Calculated properties

1. Mo₃Al₂C [P4₁32, cubic], r2SCAN-optimized geometry: r2SCAN with spin–orbit coupling product ρλ of resistivity and mean free path (constant mean free path) 24.5 ×10⁻¹⁶ Ω m²
2. N substituting for one Ni atom at a depth of 4.2 Å in Al/Ni-terminated NiAl(110), relaxed N position: off-site: BEEF-vdW on rescaled rev-vdW-DF2 geometries (remark: the same calculation in rev-vdW-DF2 missed its lab check on pure metals) substitution energy (N taken from gaseous NH3 minus 3/2 H2, Ni returned to ferromagnetic solid Ni) 2.46 eV
3. amorphous Ta2O5 with 4.7 OH per nm², bis(dimethylamino)dimethylsilane adsorbed, 1.27 nm² cell: r2SCAN+rVV10 (remark: one patch of a glass that a learned potential made; the slab has a lower form) shortest distance from the molecule's N to the surface's H 1.47 Å, elongation of the molecule's most stretched Si-N bond on adsorption 4 %, net Bader charge of the adsorbed molecule 0.20 e
4. bare monoclinic ZrO2(-111), Cl atom (in Cl4Si2; bonded to Si, and to Zr of the surface) of reacted Si2Cl6 (split into Cl4Si2 (on O and Zr) and 2 × Cl (on Zr)), coverage 0.75 per nm²: r2SCAN on r2SCAN+rVV10 geometries (remark: other products may be lower) Bader charge of Cl (ground state) -0.73 e, Bader charge of Cl (with the core hole, counting its charge) 0.01 e, adsorbate's gain of Bader electrons with the core hole (which overstates the charge transfer) 0.17
5. freestanding Hf₀.₅Zr₀.₅O₂ membrane with (010) faces and 2 cation layers, derived from the polar oIII polymorph (Pca2_1), polar axis [001], Hf planes alternating with Zr planes, O → 2 F substitution at a coverage of 2 per 27 Å² on each surface: r2SCAN+rVV10 (remark: not checked against measurements; it may have no barrier to the lower form; only metastable) mean bond length in cation layer 1 (counted from the surface, mean of both faces) 2.087 Å
6. bare Mo(110), reaction PhPO3H2 → C6H6O3P* + H* (by C-H scission; PhPO3H2 = phenylphosphonic acid), 1.12 nm² cell, gas at 10 Pa: transition-state theory on optB88-vdW//r2SCAN+rVV10 (remark: r2SCAN+rVV10 missed its lab check on sticking probabilities; with estimated vibrations) log10 of the rate constant of the reaction from the adsorbed state in s⁻¹ (250 °C) 5.8
7. silicon-rich hydrogenated amorphous silicon nitride (SiN:H) with 13% H (modelled as Si52N56H16), reaction Si-N + HF → Si-F + H-N of one molecule with one Si-N bond, at one 1.78 Å bond picked for a low transition state, with the attacked Si bonded to 3 N and 1 Si, and the leaving N to 3 Si at angles of 103° and 113° to the bond: PBE0-D3(BJ) on r2SCAN+rVV10 geometries (remark: barely checked against measurements; the glass is a bond-switching model; probably about 0.2 eV too low, to judge by coupled cluster on molecules; the attacked bond doesn't fully break) transition-state energy (relative to the free gas and the empty glass) -0.17 eV, activation barrier (from the molecule's lowest state beside the bond) 0.30 eV
8. near-interface N-Ga3 dangling bond for HfO₂ on GaN(0001), in the GaN, 1.3 Å away from interface 2 with HfO₂, nitrogen face (0001̄): TASK (remark: one site in one model; the defect moves or rebonds away from this site; the same calculation in HSE06 failed its lab check on Si and SiC) transition level above valence band of GaN (+1/-1) 0.91 eV
9. a-InGaZnO (In:Ga:Zn = 1:3:6), O atom (bonded to 1 Ga and 3 Zn; 2.93 Å from the defect) at an O vacancy holding one H (charge -1; as H on metal; the missing O was bonded to 1 Ga and 3 Zn; nearest metals Ga at 1.8 Å, Zn at 1.9 Å, Zn at 2.2 Å, Zn at 2.6 Å and Zn at 3.3 Å): r2SCAN (remark: not checked against measurements; a learned potential made the glass; metals trap two of the electrons, and in HSE06 such forms are almost never as stable as charge +1; without the cell's charged background, about 0.2 eV higher per unit of positive charge; with the core hole its sign may differ) initial-state O 1s binding-energy shift (relative to its element's mean in the defect-free film) -0.06 eV, initial-state O 1s binding-energy shift (relative to the same atom without the defect) -0.05 eV
10. the gas-phase dissociation MnOF2 → MnF2 + O: CCSD(T)//ωB97X-D3(BJ) (remark: not checked against measurements; some of this molecule's thresholds have a large triples correction; spin-contaminated) bond dissociation energy at 0 K 2.63 eV
11. gas-phase reaction HfH4 + H2O → HfH3(OH) + H2: CCSD(T)//PBE0-D3(BJ) (remark: not checked against measurements) reaction enthalpy at 298 K -217.3 kJ/mol
12. amorphous Si₃₆O₇₅H₆ cell representing SiO₂ with one OH per six silicon atoms, one Ne atom: r2SCAN+rVV10 (remark: not checked against measurements; the glass is a bond-switching model; in some cells the top is approximate, as no saddle converged) barrier to permeation (highest point of the easiest path through the glass, relative to the free gas, median over 5 cells) 0.29 eV, barrier to permeation with zero-point energy (highest point of the easiest path through the glass, relative to the free gas, median over 5 cells) 0.32 eV, barrier to diffusion (highest point of the easiest path through the glass, relative to the lowest site, median over 5 cells) 0.46 eV, barrier to diffusion with zero-point energy (highest point of the easiest path through the glass, relative to the lowest site, median over 5 cells) 0.47 eV
13. amorphous SiO2 with 4.1 OH per nm², reaction O-[C3H9Si]* + WCl5 → O-WCl4* + [C3H9Si]Cl at a full inhibitor layer of (dimethylamino)trimethylsilane (bound by SiMe3(NMe2) + H* → SiC3H9* + C2H7N; 2.8 per nm²), 1.45 nm² cell, gas at 10 Pa: transition-state theory on optB88-vdW//r2SCAN+rVV10 (remark: not checked against measurements; one patch of a glass that a learned potential made; the slab has a lower form; with estimated vibrations) Arrhenius activation energy of the reaction from the adsorbed state (400 °C) 1.85 eV, log10 of the rate constant of the reaction from the adsorbed state in s⁻¹ (400 °C) -1.3, log10 of the reverse rate constant in s⁻¹ (400 °C) 7.0, log10 of the reaction probability per collision (400 °C) -13.6
14. gaseous PtF2, name: platinum difluoride: ωB97M-V//ωB97X-D3(BJ) Pt 5d share of the extra electron's orbital in the relaxed anion 80 %, F 2p share of the extra electron's orbital in the relaxed anion 20 %, root-mean-square radius of the extra electron's orbital in the relaxed anion 1.2 Å
15. Si(CH₃)(OH)₂–OSi(OH)₃ + HF·H₃O⁺ (aqueous Si–O cleavage, low-k OSG cluster model), microsolvated by 3 additional H2O, c(preassociated etchant) = 1 mol/L, associative path: LC-ωPBE-D3(BJ)/SMD//B3LYP-D4 (remark: this method missed its lab check) Gibbs energy of the reactant complex relative to the separated reactants (25 °C) 17.7 kJ/mol, Gibbs energy of the first transition state relative to the separated reactants (Si-F forms and 2 H transfers, 25 °C) 60.6 kJ/mol, Gibbs energy of the first intermediate relative to the separated reactants (adduct, 25 °C) 29.4 kJ/mol, Gibbs energy of the second transition state relative to the separated reactants (H transfer, 25 °C) 52.3 kJ/mol, Gibbs energy of the second intermediate relative to the separated reactants (adduct, 25 °C) 50.0 kJ/mol, Gibbs energy of the third intermediate relative to the separated reactants (adduct, 25 °C) 43.9 kJ/mol
16. ScRhGe [Pnma], r2SCAN structure, axes b < a < c: r2SCAN with spin–orbit coupling + Boltzmann transport with a constant relaxation time (remark: the same calculation in r2SCAN missed its lab check on Hall coefficients for a constant mean free path; the mean Hall coefficient's sign depends on the scattering that is assumed) ordinary weak-field Hall coefficient at 295 K (negative if electron-like) (field along a) 4.56 ×10⁻¹⁰ m³/C, ordinary weak-field Hall coefficient at 295 K (negative if electron-like) (field along b) 2.96 ×10⁻¹⁰ m³/C, ordinary weak-field Hall coefficient at 295 K (negative if electron-like) (field along c) -3.58 ×10⁻¹⁰ m³/C, ordinary weak-field Hall coefficient at 295 K (negative if electron-like) (averaged over directions) 1.31 ×10⁻¹⁰ m³/C
17. bare Ru(0001), tetrakis(dimethylamido)hafnium adsorbed on a full inhibitor layer of methanethiol (bound by MeSH → CH3S* + ½ H2; 6.3 per nm²), 1.57 nm² cell, gas at 10 Pa: transition-state theory on r2SCAN+rVV10 (remark: not checked against measurements; with estimated vibrations) log10 of the equilibrium fractional coverage by the intact molecule, ignoring reactions (250 °C) -9.1
18. third transition structure along the Si–N scission pathway for the aqueous reaction of HCl with silicon nitride modeled as a SiF₃-N(SiH₃)₂ cluster, 3 further explicit waters, etchant at 1 mol/L, its parts already together, associative path; at this point: H transfer: B3LYP-D4/C-PCM Si-N distance (bond to the leaving group) 1.791 Å, magnitude of the imaginary frequency 670 cm-1
19. substitutional N on an O site with added H near the amorphous HfO₂/amorphous InGa₃Zn₂O₈ interface, 6.4 Å into the a-InGa₃Zn₂O₈ from interface 1: r2SCAN (remark: one site in one model; the passivant doesn't stay bonded at the defect; not checked against measurements) binding energy (positive if bound) relative to a free H atom (charge 0 before and after) 4.66 eV, binding energy (positive if bound) relative to a free H atom (Fermi level at mid-gap of amorphous InGa3Zn2O8) 4.66 eV, binding energy (positive if bound) relative to a free H atom (Fermi level at the CBM of amorphous InGa3Zn2O8) 3.93 eV
20. Si2N2O [Cmc21], B on Si's site next to interstitial H, charge -1, spin 1/2, about C1 symmetry, nucleus: Si with 1 O at 1.63 Å and 3 N at 1.72 to 1.73 Å, 2.84 Å from the atom with the most spin: DD-PBE0 on HSE06 geometries (remark: this charge is never the stable one) net spin on the atom (in its Voronoi cell) -0.001 electrons
21. amorphous oxide of Ga and Zn in the atomic ratio 1:1, metal with a share of the trapped electrons at interstitial H (charge -1; with two electrons trapped on metals): r2SCAN ΔSCF (remark: not checked against measurements; a learned potential made the glass; without the cell's charged background, about 0.2 eV higher per unit of positive charge; some sites may ionize in a larger cell; most sites include a lasting rearrangement of the glass; most sites are probably less stable than at charge +1) core-level Ga 2p binding-energy shift (relative to its element's mean in the defect-free film, mean over 6 sites where that is Ga) -0.42 eV, core-level Ga 2p binding-energy shift (relative to its element's mean in the defect-free film, lowest of 6 sites where that is Ga) -0.91 eV, core-level Ga 2p binding-energy shift (relative to its element's mean in the defect-free film, highest of 6 sites where that is Ga) -0.12 eV, core-level Zn 2p binding-energy shift (relative to its element's mean in the defect-free film, mean over 10 sites where that is Zn) -0.19 eV, core-level Zn 2p binding-energy shift (relative to its element's mean in the defect-free film, lowest of 10 sites where that is Zn) -0.70 eV, core-level Zn 2p binding-energy shift (relative to its element's mean in the defect-free film, highest of 10 sites where that is Zn) 0.41 eV
22. SiHCl2 adsorbed on Ni/Si-terminated NiSi(111) precovered with 1.9 acac per nm², 1.54 nm² cell, acac: acetylacetonate: RPBE//rev-vdW-DF2 (remark: the same calculation in rev-vdW-DF2 missed its lab check on clean surfaces) formation energy (against HCl(g), SiH4(g) and H2(g)) -1.49 eV
23. pyridine adsorbed on aminated monoclinic HfO2(001), with 3.8 bridging NH2 and 3.8 bridging OH per nm², molecular adsorption, coverage 0.95 nm⁻²: r2SCAN+rVV10 (remark: the surface is metastable, as it has a lower form) shortest bond from adsorbate N to surface Hf 2.64 Å
24. (110)-oriented silicon with hydrogen surface termination outside the reaction site, band of the Si-H stretch of SiH bonded to three Si (3 modes per cell) at the reacting site before the step SiH2Cl* → SiH* + HCl(g) (at two bonded surface atoms (Si-SiH2Cl and Si-H)), lateral cell size 1.3 nm²: r2SCAN+rVV10 harmonic wavenumber (intensity-weighted mean) 2152 cm-1, anharmonic wavenumber (Morse estimate) 2073 cm-1, harmonic wavenumber with D in place of H 1547 cm-1
25. amorphous InGaZnO₄ surface bearing 6.9 OH groups per nm², reaction O-SiHCl2* + H2O → O-SiHCl(OH)* + HCl (co-reactant's ligand exchange; following O-H* + SiHCl3 → O-SiHCl2* + HCl; the grafted Si is bonded to one O of the surface), 1.16 nm² slab cell: rev-vdW-DF2//r2SCAN+rVV10 (remark: r2SCAN+rVV10 missed its lab check on barriers; a higher saddle may lie on the way; a lower path may exist; one patch of a glass that a learned potential made; the saddle covers only part of the step) activation barrier (from the adsorbed state) 1.17 eV, transition-state energy (relative to the separated reactants) 0.43 eV, reverse barrier (from the adsorbed products) 0.65 eV
26. free-standing single layer of 1T-ZrS₂ with one adsorbed bismuth atom: r2SCAN+rVV10 (remark: not checked against measurements) formation energy when neutral (from solid Bi) 1.87 eV
27. bare bixbyite In2O3(111), ligand transfer O* + SF4 → O-SF3* + F*, which hands F to a top In atom (originally bonded to 5 O), 1.78 nm² cell: rev-vdW-DF2//r2SCAN+rVV10 (remark: not checked against measurements; a lower path may exist; other bonds change too; the ligand ends on another atom) reverse barrier 1.63 eV
28. aqueous conversion of [Ti(SO3)(OH)2(H2O)2] (distorted octahedral, singlet, ligand bound by 2 O) to [Ti(SO3)(OH)2(H2O)] (trigonal bipyramidal, singlet, ligand bound by 2 O), balanced by liquid water; ligand, in any protonation state: sulfite: PBE0-D3(BJ)/SMD//B3LYP-D4 with no outer waters (remark: not checked against measurements) standard Gibbs energy change at 25 °C 4.7 kJ/mol
29. the gas-phase ion-pair formation e⁻ + NBr3 → NBr2⁺ + Br⁻ + e⁻: PBE0-D3(BJ)//ωB97X-D3(BJ) (remark: not checked against measurements) thermochemical threshold energy at 0 K 7.44 eV
30. amorphous oxide of In and Ga in the atomic ratio 2:1, Ga atom (bonded to 5 O; 2.06 Å from the defect) at an O vacancy holding one H (charge +1; as H on metal; the missing O was bonded to 1 In and 2 Ga; nearest metals Ga at 2.1 Å, Ga at 2.5 Å, In at 3.1 Å, Ga at 3.2 Å and Ga at 3.6 Å): r2SCAN (remark: such values missed their lab check; a learned potential made the glass; the sign means little, as η is near 1) quadrupole coupling C_Q of ⁷¹Ga -9.6 MHz, field-gradient asymmetry η 0.94
31. substitutional Al on Co sites at the Σ11 (113)[11̄0] symmetric tilt grain boundary of fluorite-type CoSi₂, one impurity atom per 0.94 nm²: PBEsol (remark: not checked against measurements; the fracture surfaces are metastable) Rice-Wang change in the work of separation per solute atom (negative if embrittling) (solute at its most stable site on either fracture surface) -1.48 eV
32. a-InGaZnO (In:Ga:Zn = 3:1:2), Ga atom (bonded to 5 O at 1.83 to 2.25 Å), pristine, quenched model 7: r2SCAN with semicore states (remark: such values missed their lab check; a learned potential made the glass) quadrupole coupling C_Q of ⁷¹Ga -25.2 MHz